Calculated properties

- Bi1 In1 Sn2 [Pmmn, #59], (001) surface plane: r²SCAN+rVV10 work function 4.08 eV
- B1 Mo1 Ta1 [Cmcm, #63], (151) surface plane: r2SCAN work function 3.93 eV